Calculated properties

Compound; Space group; System; Method; min. optical phonon freq. at Γ (imag. as negative) [cm-1]
chalcopyrite zinc tin nitride; I4̄2d; +1% biaxial strain in the (001) plane, other dimensions held; r²SCAN; 142.1